First-principles data

intermediate in the gas-phase ligand metathesis NbHCl₄ + BH₃ → NbH₂Cl₃ + BH₂Cl, singlet spin state, old bonds retained alongside the new; r2SCAN-D4//ωB97X-D3(BJ) (remark: not checked against measurements); enthalpy change from the free reactants at 298 K -78.8 kJ/mol
pre-reaction complex for the gas-phase abstraction reaction W(CH₃)₆ + OH → W(CH₂)(CH₃)₅ + H₂O, in the doublet electronic state; ωB97M-V//ωB97X-D3(BJ) (remark: not checked against measurements); enthalpy change from the free reactants at 298 K -7.4 kJ/mol
entrance-channel complex of the gas-phase Si(OCH₃)₄ + AlCl₃ → SiCl(OCH₃)₃ + Al(CH₃O)Cl₂ exchange reaction, S = 0; ωB97M-V//ωB97X-D3(BJ) (remark: not checked against measurements); enthalpy change from the free reactants at 298 K -136.8 kJ/mol
reactant complex of the gas-phase protolysis Ru(acac)3 + HCl → Ru(acac)2Cl + Hacac, doublet; Hacac: acetylacetone (enol), acac: acetylacetonate; r2SCAN-D4//ωB97X-D3(BJ) (remark: not checked against measurements); enthalpy change from the free reactants at 298 K -36.7 kJ/mol
entrance-channel complex of the gas-phase TaH₂I₃ + BH₃ → TaH₃I₂ + BH₂I exchange reaction, S = 0; PW6B95-D3(BJ)//ωB97X-D3(BJ) (remark: not checked against measurements); enthalpy change from the free reactants at 298 K -188.8 kJ/mol
product complex of the gas-phase protolysis Ti(N(CH3)2)3Cp + N2H4 → Ti(N(CH3)2)2(NH2NH)Cp + HN(CH3)2, S = 0; PW6B95-D3(BJ)//ωB97X-D3(BJ) (remark: not checked against measurements); enthalpy change from the free reactants at 298 K -48.1 kJ/mol
the product complex of the gas-phase ligand exchange In(CH3)2F + Al(CH3)3 → In(CH3)3 + Al(CH3)2F, singlet; PW6B95-D3(BJ)//ωB97X-D3(BJ) (remark: not checked against measurements); enthalpy change from the free reactants at 298 K -160.1 kJ/mol
intermediate of the gas-phase silylation Ta(N(CH3)2)5 + SiH2Cl2 → Ta(N(CH3)2)4(SiHCl2) + HN(CH3)2, S = 0, reacting bonds present: only the original Ta-N and the newly formed H-N; ωB97M-V//ωB97X-D3(BJ) (remark: not checked against measurements); enthalpy change from the free reactants at 298 K 39.5 kJ/mol
entrance-channel complex of the gas-phase CrO₂Cl₂ + AlI₃ → CrO₂ClI + AlClI₂ exchange reaction, S = 0; PBE0-D3(BJ)//ωB97X-D3(BJ) (remark: not checked against measurements); enthalpy change from the free reactants at 298 K -66.9 kJ/mol
product complex of the gas-phase ligand exchange Rh(CH2CHCH2)3 + Al(N(CH3)2)3 → Rh(CH2CHCH2)2(N(CH3)2) + Al(CH2CHCH2)(N(CH3)2)2, S = 0; PW6B95-D3(BJ)//ωB97X-D3(BJ) (remark: not checked against measurements); enthalpy change from the free reactants at 298 K -79.3 kJ/mol
the reactant complex of the gas-phase protolysis TaH3Cp2 + CH3SH → TaH3(CH3S)Cp + CpH, singlet; ωB97M-V//ωB97X-D3(BJ) (remark: not checked against measurements); enthalpy change from the free reactants at 298 K -16.1 kJ/mol
product complex (PC) for Rh(CH₂CHCH₂)₃ + HBr → Rh(CH₂CHCH₂)₂Br + CH₃CHCH₂ (protolysis, gas phase), S = 0; ωB97M-V//ωB97X-D3(BJ) (remark: not checked against measurements); enthalpy change from the free reactants at 298 K -124.6 kJ/mol
intermediate in the gas-phase ligand metathesis ZrF₄ + SiH₂Cl₂ → ZrHF₃ + SiHCl₂F, singlet spin state, old bonds retained alongside the new; ωB97M-V//ωB97X-D3(BJ) (remark: not checked against measurements); enthalpy change from the free reactants at 298 K 64.4 kJ/mol
product complex (PC) for PtF₆ + CH₃CH₂OH → Pt(CH₃CH₂O)F₅ + HF (protolysis, gas phase), 2S+1 = 3; PW6B95-D3(BJ)//ωB97X-D3(BJ) (remark: not checked against measurements; strong spin-orbit coupling is left out); enthalpy change from the free reactants at 298 K -188.5 kJ/mol
reactant complex of the gas-phase ligand exchange Al(CH3CH(CH3)O)(CH3)2 + Ga(CH3)3 → Al(CH3)3 + Ga(CH3CH(CH3)O)(CH3)2, S = 0; r2SCAN-D4//ωB97X-D3(BJ) (remark: not checked against measurements); enthalpy change from the free reactants at 298 K -63.4 kJ/mol
product complex (PC) for HfH₂I₂ + H₂ → HfH₃I + HI (protolysis, gas phase), S = 0; ωB97M-V//ωB97X-D3(BJ) (remark: not checked against measurements); enthalpy change from the free reactants at 298 K 154.2 kJ/mol
pre-reaction complex of the gas-phase protolysis Ti(OH)Cl₃ + H₂O → Ti(OH)₂Cl₂ + HCl, S = 0; r2SCAN-D4//ωB97X-D3(BJ) (remark: not checked against measurements); enthalpy change from the free reactants at 298 K -36.0 kJ/mol
product complex for the gas-phase ligand-exchange reaction TaH(CH₃)₃Cl + AlH₃ → TaH₂(CH₃)₃ + AlH₂Cl, S = 0; PW6B95-D3(BJ)//ωB97X-D3(BJ) (remark: not checked against measurements); enthalpy change from the free reactants at 298 K -180.2 kJ/mol
entrance-channel complex of the gas-phase RuHF₄ + BH₃ → RuH₂F₃ + BH₂F exchange reaction, multiplicity = 4; PBE0-D3(BJ)//ωB97X-D3(BJ) (remark: not checked against measurements); enthalpy change from the free reactants at 298 K -45.9 kJ/mol
pre-reaction complex of the gas-phase protolysis Ga(NH₂)F₂ + NH₃ → Ga(NH₂)₂F + HF, S = 0; PW6B95-D3(BJ)//ωB97X-D3(BJ) (remark: not checked against measurements); enthalpy change from the free reactants at 298 K -114.2 kJ/mol
product complex of the gas-phase ligand exchange Sc(Me-amd)Cp2 + AlCl3 → ScCp2Cl + Al(Me-amd)Cl2, singlet; Me-amd: N,N'-dimethylacetamidinate; ωB97M-V//ωB97X-D3(BJ) (remark: not checked against measurements); enthalpy change from the free reactants at 298 K -185.5 kJ/mol
reactant complex of the gas-phase ligand exchange MoHCp(CO)3 + Zn(C2H5)2 → Mo(C2H5)Cp(CO)3 + ZnH(C2H5), S = 0; ωB97M-V//ωB97X-D3(BJ) (remark: not checked against measurements); enthalpy change from the free reactants at 298 K -24.5 kJ/mol
pre-reaction complex of the gas-phase protolysis Ru(CH₃O)F₄ + CH₃OH → Ru(CH₃O)₂F₃ + HF, multiplicity = 4; ωB97M-V//ωB97X-D3(BJ) (remark: not checked against measurements); enthalpy change from the free reactants at 298 K -132.1 kJ/mol
pre-reactive complex in the gas-phase reaction of RhF₆ with (CH₃)₃CNH₂ forming Rh((CH₃)₃CNH)F₅ and HF, multiplicity = 4; PW6B95-D3(BJ)//ωB97X-D3(BJ) (remark: not checked against measurements); enthalpy change from the free reactants at 298 K -222.8 kJ/mol